Computed values

* GaAlNAs (P3m1): LDA (remark: doubtful: it includes the strain energy of another functional's geometry) formation enthalpy -0.45 eV/atom
* In2GaAl3Sb6 (Cm): PET-MAD-S 1.6 (machine-learned potential) formation enthalpy -0.24 eV/atom